Formula, Symmetry, Functional, Interband part of Im ε(ω) at a photon energy of 0.5 eV, Interband part of Im ε(ω) at a photon energy of 0.75 eV, Interband part of Im ε(ω) at a photon energy of 1 eV, Interband part of Im ε(ω) at a photon energy of 1.25 eV, Interband part of Im ε(ω) at a photon energy of 1.5 eV, Interband part of Im ε(ω) at a photon energy of 2 eV
NiSc, #63, DFT (r2SCAN), 38, 33, 34, 30, 25, 19